First-principles data

According to DD-PBE0 on r2SCAN+rVV10 geometries, perovskite SrTiO$_3$:La,N (1 La_Sr + 1 N_O per 4 f.u.) (most stable arrangement identified, P1 cell fully relaxed at 0 GPa) (remark: not checked against measurements) has a calculated band gap of 2.4 eV.